First-principles data

ZrNbN2 in P4/mmm
functional: rev-vdW-DF2
density of states within about 0.2 eV of the Fermi level: 0.452 states/eV per atom
mean Fermi velocity: 8.292 10⁵ m/s